Computed values

| Formula | System | Method | Remark | Result |
|---|---|---|---|---|
| the aqueous cleavage of the Mo-O bond of MoO2(OH)-OMoO2OH (a cluster model of MoO3) by NH2OH (by its O) | 3 further explicit waters, etchant at 1 mol/L, a path on which the metal first binds the new group | r2SCAN-D4/SMD//B3LYP-D4 | this method missed its lab check; in ωB97M-V/SMD it lies below a neighboring minimum, so is no barrier from that side; includes the metal's uptake of water; the metal may hold too few waters; forms with a further bridge, which can be much lower, were left out | free-energy change from the separated reactants to the second transition state (Mo–O bond scission accompanied by hydrogen transfer) at 25 °C -4.0 kJ mol⁻¹ |
| the aqueous cleavage of the Si-C bond of Si(CH3)2(OH)-CH3 (a cluster model of a low-k organosilicate) by water | 3 further explicit waters, in pure water, dissociative path | ωB97M-V/SMD//B3LYP-D4 | this method missed its lab check; no saddle was found, so a constrained structure stands in for it | Gibbs free energy of TS2 (Si–O bond formation and 3 H transfers) relative to the separated reactants at 25 °C 115.0 kJ mol⁻¹ |
| HF2⁻ attack on a Si(CH3)(NH2)2-NHSiH3 cluster representing SiCN with Si–N bond rupture in aqueous medium | 3 further explicit waters, etchant at 1 mol/L, associative path | ωB97M-V/SMD//B3LYP-D4 | this method missed its lab check; in ωB97M-V/SMD it lies below a neighboring minimum, so is no barrier from that side | relative Gibbs energy of TS2 (2 H transfers, 25 °C, separated reactants = 0) 49.4 kJ mol⁻¹; ΔG(separated reactants → H-transfer TS3) at 25 °C 47.5 kJ mol⁻¹ |
| Si(NH2)(OH)2-NHSiH3 + HF reaction in water (Si–N bond breaking, silicon nitride cluster model) | 3 further explicit waters, etchant at 1 mol/L, associative path | ωB97M-V/SMD//B3LYP-D4 | this method missed its lab check; in ωB97M-V/SMD it lies below a neighboring minimum, so is no barrier from that side | relative Gibbs energy of TS2 (hydrogen transfer, 25 °C, separated reactants as zero) 14.1 kJ mol⁻¹; Gibbs energy ΔG of transition state 3 (involving 2 hydrogen transfers) at 25 °C referenced to the reactants at infinite separation 13.8 kJ mol⁻¹ |
| hydrolysis of the Ge–F bond of Ge(OH)3-F in water | 3 further explicit waters, in pure water, associative path | ωB97M-V/SMD//B3LYP-D4 | this method missed its lab check; in ωB97M-V/SMD it lies below a neighboring minimum, so is no barrier from that side | relative Gibbs energy of TS2 (hydrogen transfer, 25 °C, separated reactants as zero) 11.4 kJ mol⁻¹ |
| Si–Ge bond cleavage in SiHF2-GeH3 (a cluster model of SiGe) by F⁻ in aqueous solution | 3 further explicit waters, etchant at 1 mol/L, associative path | r2SCAN-D4/SMD//B3LYP-D4 | this method missed its lab check; in ωB97M-V/SMD it lies below a neighboring minimum, so is no barrier from that side | Gibbs free energy of TS2 (Si–O bond formation) relative to the separated reactants at 25 °C 15.5 kJ mol⁻¹; ΔG_TS4 relative to the sum of the isolated reactants (transfer of 2 H, T = 25 °C) -5.3 kJ mol⁻¹ |
| Ge-O bond breaking by H3PO4(aq) in SiGe modeled as a GeH2(SiH3)-OH cluster | 3 further explicit waters, etchant at 1 mol/L, associative path | PBE0-D3(BJ)/SMD//B3LYP-D4 | this method missed its lab check; no saddle was found, so a constrained structure stands in for it | Gibbs free energy of TS2 (Ge–O bond cleavage) relative to the separated reactants at 25 °C 15.1 kJ mol⁻¹ |
| Si-Ge bond breaking by HF(aq) in SiGe modeled as a Si(GeH3)3-GeH3 cluster | 3 further explicit waters, etchant at 1 mol/L, associative path | ωB97M-V/C-PCM//B3LYP-D4 | this method missed its lab check; no saddle was found, so a constrained structure stands in for it | Gibbs free energy of TS2 (Si–Ge bond cleavage) relative to the separated reactants at 25 °C 143.8 kJ mol⁻¹ |
| H3O⁺-assisted cleavage of the Sn–O bond by HF in water for the Sn(OH)2F-OSn(OH)3 cluster model of SnO2 | 3 further explicit waters, etchant at 1 mol/L, its parts already together, a path on which the metal first binds the new group | r2SCAN-D4/SMD//B3LYP-D4 | this method missed its lab check; in ωB97M-V/SMD it lies below a neighboring minimum, so is no barrier from that side; includes the metal's uptake of water; the metal may hold too few waters; forms with a further bridge, which can be much lower, were left out | relative Gibbs energy of TS2 (2 H transfers, 25 °C, separated reactants = 0) -116.0 kJ mol⁻¹ |
| the aqueous cleavage of the Si-O bond of Si(NH2)(OH)2-OSiH3 (a cluster model of silicon oxynitride) by acid hydrolysis with H3O⁺ | 3 further explicit waters, etchant at 1 mol/L, associative path | PBE0-D3(BJ)/SMD//B3LYP-D4 | this method missed its lab check; in ωB97M-V/SMD it lies below a neighboring minimum, so is no barrier from that side | relative Gibbs energy of TS2 (hydrogen transfer, 25 °C, separated reactants as zero) -4.0 kJ mol⁻¹ |
| the aqueous cleavage of the Si-F bond of Si(OH)F2-F by water | 3 further explicit waters, in pure water, associative path | r2SCAN-D4/SMD//B3LYP-D4 | this method missed its lab check; in ωB97M-V/SMD it lies below a neighboring minimum, so is no barrier from that side | relative Gibbs energy of TS2 (hydrogen transfer, 25 °C, separated reactants as zero) -2.9 kJ mol⁻¹ |
| the aqueous cleavage of the Si-N bond of Si(NHSiH3)2(NH2)-NHSiH3 (a cluster model of silicon nitride) by acid hydrolysis with H3O⁺ | 3 further explicit waters, etchant at 1 mol/L, associative path | r2SCAN-D4/SMD//B3LYP-D4 | this method missed its lab check; in ωB97M-V/SMD it lies below a neighboring minimum, so is no barrier from that side | relative Gibbs energy of TS2 (hydrogen transfer, 25 °C, separated reactants as zero) 1.3 kJ mol⁻¹ |
| aqueous-phase oxidation of Ge(SiH3)(OH)2-SiH3 (a cluster representing SiGe) at the Ge-Si bond by the HO2⁻ ion | no further explicit waters, etchant at 1 mol/L, multistep oxidation | ωB97M-V/C-PCM//B3LYP-D4 | this method missed its lab check; no saddle was found, so a constrained structure stands in for it; with so few waters the separated reactants lie too high, so the etchant seems too reactive | Gibbs free energy of TS2 (Ge–Si bond cleavage) relative to the separated reactants at 25 °C -56.5 kJ mol⁻¹ |
| aqueous Si-N scission of Si(OH)3-N(SiH3)2 (SiN cluster model) by 2 HF | 3 further explicit waters, etchant at 1 mol/L, its parts already together, associative path | r2SCAN-D4/SMD//B3LYP-D4 | this method missed its lab check; in ωB97M-V/SMD it lies below a neighboring minimum, so is no barrier from that side | relative Gibbs energy of TS2 (hydrogen transfer, 25 °C, separated reactants as zero) 27.0 kJ mol⁻¹ |
| the aqueous cleavage of the Si-Ge bond of SiH2(GeH3)-GeH3 (a cluster model of SiGe) by HF2⁻ | 3 further explicit waters, etchant at 1 mol/L, associative path | ωB97M-V/C-PCM//B3LYP-D4 | this method missed its lab check; no saddle was found, so a constrained structure stands in for it | Gibbs free energy of TS2 (Si–Ge bond cleavage) relative to the separated reactants at 25 °C 77.9 kJ mol⁻¹ |
| the aqueous cleavage of the Ge-Ge bond of Ge(GeH3)2F-GeH3 (a cluster model of germanium) by F⁻ | 3 further explicit waters, etchant at 1 mol/L, associative path | ωB97M-V/C-PCM//B3LYP-D4 | this method missed its lab check; the vibrations don't confirm a saddle | Gibbs energy of the second transition state relative to the separated reactants (Ge-O forms and Ge-Ge breaks, 25 °C) 107.4 kJ/mol |
| aqueous cleavage of the Si-O bond of Si(OSiH3)2(SiH3)-OSiH3 (a cluster model of silicon's native oxide) by water | 3 further explicit waters, in pure water, associative path | LC-ωPBE-D3(BJ)/SMD//B3LYP-D4 | this method missed its lab check; in ωB97M-V/SMD it lies below a neighboring minimum, so is no barrier from that side | free-energy change from the separated reactants to the second transition state (Si–O bond scission accompanied by hydrogen transfer) at 25 °C 72.2 kJ mol⁻¹ |
| neutral In–P bond hydrolysis in In(OH)2(H2O)–PH2 (InP cluster model) in water | 4 further explicit waters, in pure water, hydrolysis | PBE0-D3(BJ)/SMD//B3LYP-D4 | this method missed its lab check; no saddle was found, so a constrained structure stands in for it; includes the metal's uptake of water; the metal may hold too few waters | Gibbs free energy of TS2 (In–P bond cleavage) relative to the separated reactants at 25 °C 106.7 kJ mol⁻¹ |
| Si-O bond breaking by HF(aq) in SiO2 modeled as a Si(OSiH3)3-OSiH3 cluster | 3 further explicit waters, etchant at 1 mol/L, associative path | PBE0-D3(BJ)/SMD//B3LYP-D4 | this method missed its lab check; in ωB97M-V/SMD it lies below a neighboring minimum, so is no barrier from that side | relative Gibbs energy of TS2 (hydrogen transfer, 25 °C, separated reactants as zero) 55.4 kJ mol⁻¹; Gibbs free energy change from the isolated reactants to transition state 3 (silicon–oxygen bond scission) at 25 °C 59.5 kJ mol⁻¹ |
| Si–Ge bond cleavage in Si(SiH3)2(OH)-GeH3 (a cluster model of SiGe) by F⁻ in aqueous solution | 3 further explicit waters, etchant at 1 mol/L, associative path | r2SCAN-D4/SMD//B3LYP-D4 | this method missed its lab check; no saddle was found, so a constrained structure stands in for it | Gibbs free energy of TS2 (Si–Ge bond cleavage) relative to the separated reactants at 25 °C 62.0 kJ mol⁻¹ |
| aqueous-phase attack of the OH⁻ ion that cleaves the Si–N bond of Si(NHSiH3)2F-NHSiH3 (a cluster representing silicon nitride) | 3 further explicit waters, etchant at 1 mol/L, associative path | ωB97M-V/C-PCM//B3LYP-D4 | this method missed its lab check; in ωB97M-V/SMD it lies below a neighboring minimum, so is no barrier from that side | relative Gibbs energy of TS2 (hydrogen transfer, 25 °C, separated reactants as zero) 17.9 kJ mol⁻¹ |
| aqueous Ge(OH)2F-OSiH3 + HCl reaction (Ge–O cleavage, SiGe oxide cluster model) | 3 further explicit waters, etchant at 1 mol/L, its parts already together, associative path | ωB97M-V/SMD//B3LYP-D4 | this method missed its lab check; in ωB97M-V/SMD it lies below a neighboring minimum, so is no barrier from that side | relative Gibbs energy of TS2 (hydrogen transfer, 25 °C, separated reactants as zero) 16.6 kJ mol⁻¹ |
| B-O bond-breaking reaction of water with the borosilicate glass model B(OH)F-OSi(OH)3 in aqueous solution (aided by H3PO4) | 3 further explicit waters, etchant at 1 mol/L, associative path | ωB97M-V/C-PCM//B3LYP-D4 | this method missed its lab check; in ωB97M-V/SMD it lies below a neighboring minimum, so is no barrier from that side | relative Gibbs energy of TS2 (hydrogen transfer, 25 °C, separated reactants as zero) 11.1 kJ mol⁻¹ |
| hydrolysis of the Si–O bond of Si(OSiH3)(CH3)2-OSiH3 (a low-k organosilicate cluster model) in aqueous solution | 3 further explicit waters, in pure water, associative path | LC-ωPBE-D3(BJ)/SMD//B3LYP-D4 | this method missed its lab check; in ωB97M-V/SMD it lies below a neighboring minimum, so is no barrier from that side | relative Gibbs energy of TS2 (hydrogen transfer, 25 °C, separated reactants as zero) 114.6 kJ mol⁻¹; Gibbs free energy at 25 °C of the 3rd activated complex (Si-O bond scission plus 2 hydrogen transfers) minus that of the isolated reactants 125.2 kJ mol⁻¹ |
| In–As oxidation by H2O2(aq) in InAs modeled as the InCl2(H2O)-AsH2 cluster | 3 further explicit waters, etchant at 1 mol/L, multistep oxidation | PBE0-D3(BJ)/SMD//B3LYP-D4 | this method missed its lab check; no saddle was found, so a constrained structure stands in for it; includes the metal's uptake of water; the metal may hold too few waters | Gibbs free energy of TS2 (In–As bond cleavage) relative to the separated reactants at 25 °C -233.5 kJ mol⁻¹ |
| the aqueous cleavage of the Si-N bond of Si(OH)3-NH2 (a cluster model of silicon nitride) by NH2OH (by its O) | 3 further explicit waters, etchant at 1 mol/L, associative path | DLPNO-CCSD(T)/CBS//B3LYP-D4 plus ωB97M-V/SMD solvation | this method missed its lab check; in ωB97M-V/SMD it lies below a neighboring minimum, so is no barrier from that side | relative Gibbs energy of TS2 (hydrogen transfer, 25 °C, separated reactants as zero) 24.2 kJ mol⁻¹ |
| hydrolysis in aqueous acid (H3O⁺) of the silicon–nitrogen bond of SiH2(NH2)-NHSiH3 (a cluster representing hydrogen-rich nitride or polysilazane) | 3 further explicit waters, etchant at 1 mol/L, associative path | r2SCAN-D4/SMD//B3LYP-D4 | this method missed its lab check; in ωB97M-V/SMD it lies below a neighboring minimum, so is no barrier from that side | relative Gibbs energy of TS2 (hydrogen transfer, 25 °C, separated reactants as zero) -18.6 kJ mol⁻¹ |
| the aqueous cleavage of the Si-Cl bond of SiCl2(OH)-Cl by acid hydrolysis with H3O⁺ | 3 further explicit waters, etchant at 1 mol/L, associative path | ωB97M-V/SMD//B3LYP-D4 | this method missed its lab check; in ωB97M-V/SMD it lies below a neighboring minimum, so is no barrier from that side; probably too high, as the hydronium must stay beside the bond | relative Gibbs energy of TS2 (hydrogen transfer, 25 °C, separated reactants as zero) 66.4 kJ mol⁻¹ |
| Ge–Si oxidation by H2O2(aq) in SiGe modeled as the Ge(GeH3)(SiH3)(OH)-SiH3 cluster | 3 further explicit waters, etchant at 1 mol/L, multistep oxidation | ωB97M-V/C-PCM//B3LYP-D4 | this method missed its lab check; no saddle was found, so a constrained structure stands in for it | Gibbs free energy of TS2 (Ge–Si bond cleavage) relative to the separated reactants at 25 °C 45.1 kJ mol⁻¹ |
| the aqueous cleavage of the Si-Si bond of SiF-Si at a corner of a ten-atom cage cut from silicon and capped with H, as on a (111) face (a cluster model of silicon) by HF2⁻ | 3 further explicit waters, etchant at 1 mol/L, associative path | LC-ωPBE-D3(BJ)/SMD//B3LYP-D4 | this method missed its lab check; no saddle was found, so a constrained structure stands in for it | ΔG(separated reactants → TS2) for Si–Si bond cleavage at 25 °C 102.4 kJ mol⁻¹ |
| O–O-preserving pathway for Zr–N cleavage by H2O2(aq) in a ZrF3-NHZr(OH)3 cluster representing the oxidized surface of zirconium nitride | 3 further explicit waters, etchant at 1 mol/L, a path on which the metal first binds the new group | LC-ωPBE-D3(BJ)/SMD//B3LYP-D4 | this method missed its lab check; in ωB97M-V/SMD it lies below a neighboring minimum, so is no barrier from that side; includes the metal's uptake of water; the metal may hold too few waters; forms with a further bridge, which can be much lower, were left out | relative Gibbs energy of TS2 (hydrogen transfer, 25 °C, separated reactants as zero) -160.5 kJ mol⁻¹ |
| Si-O bond breaking by HF(aq) in SiO2 modeled as a Si(OSiH3)F2-OSiH3 cluster | 3 further explicit waters, etchant at 1 mol/L, associative path | PBE0-D3(BJ)/SMD//B3LYP-D4 | this method missed its lab check; in ωB97M-V/SMD it lies below a neighboring minimum, so is no barrier from that side | relative Gibbs energy of TS2 (hydrogen transfer, 25 °C, separated reactants as zero) 37.2 kJ mol⁻¹ |